DFT results

DFT (LDA) run on rock-salt CsH (Fm-3m) finished: directionally averaged hole effective mass (harmonic mean) = 0.526 mₑ, Hill shear modulus = 8.01 GPa, Hill-averaged Young's modulus = 19.66 GPa, elastic stiffness constant C11 = 34.09 GPa, elastic stiffness constant C12 = 0.95 GPa, elastic stiffness constant C44 = 4.69 GPa
DFT (PBEsol) run on hexagonal niobium diboride, at p = 2 GPa finished: ρλ figure of merit for basal-plane transport = 6.170 10⁻¹⁶ Ω m², bulk resistivity × MFP, c direction = 5.718 10⁻¹⁶ Ω m²
revPBE run on AgSc3N (Pm-3m) finished: density of states within about 0.2 eV of the Fermi energy = 1.446 states/eV per atom
DFT (PBEsol) run on CsCl-type CuY finished: electronic mean free path ℓ at room temperature = 6.685 nm
DFT (r2SCAN) run on cristobalite-like boron phosphate, biaxially strained by +1% in the (100) plane finished: average electron effective mass = 0.56 mₑ
HSE03 run on zinc-blende cadmium telluride finished: calculated minimum vertical band gap = 1.280 eV [lab value: band gap = 1.5 eV (bulk)]
Stillinger-Weber (force field) run on Zn2SSe (P3m1), biaxially strained by -1.5% in the (0001) plane finished: atomic volume = 21.0 Å³/atom
DFT (PBEsol) run on Ni2TiB (Fm-3m) finished: atomic volume = 10.3 Å³/atom
DFT (PBEsol) run on AgBaSF (P4/nmm) (remark: without LO-TO splitting) finished: highest optical phonon frequency at Γ = 289 cm⁻¹
DFT (r2SCAN) run on Cr3Si-type PtV3 finished: density = 10.53 g/cm3, mean nearest-neighbour (NN) spacing = 2.465 angstrom, length of lattice vector a = 4.788 angstrom, average of the 12 shortest interatomic distances from the Pt site = 2.677 angstrom [lab value: a = 4.808 Å (cubic)]
DFT (PBE) run on GaLiSb (P6_3mc), with the lattice vectors of LiGaGe finished: calculated band gap = 0.00 eV
DFT (PBEsol) run on Al4Sb3As (P-43m) (remark: doubtful) finished: static dielectric constant ε0 = 13.3